We ran transition-state theory on PBEsol on an isolated Cu adatom at an Ru-alloyed B-type step edge on Cu(111) (Ru in alternate edge sites) (remark: the same calculation in r2SCAN+rVV10 missed its lab check on barriers; the added element's arrangement is assumed; the prefactor is assumed, and may be tenfold off) and found that its frequency per pathway of exchange descent at the step edge at 25 °C is 7.1e+10 s⁻¹.